* monoclinic ScZr<sub>3</sub>N<sub>5</sub> (space group C2/m, #12): DFT (r2SCAN) magnetic moment 0.0 μB per atom
* orthorhombic TiIr<sub>2</sub>O<sub>6</sub> (space group Cmmm, #65): DFT (r2SCAN) (remark: the magnetic order is undecided) magnetic moment 0.1 μB per atom
* monoclinic BaAu<sub>3</sub>GaS<sub>4</sub> (space group C2/m, #12): DFT (r2SCAN) magnetic moment 0.0 μB per atom
* hexagonal SrLaIn<sub>4</sub> (space group P-6m2, #187): DFT (r2SCAN) magnetic moment 0.0 μB per atom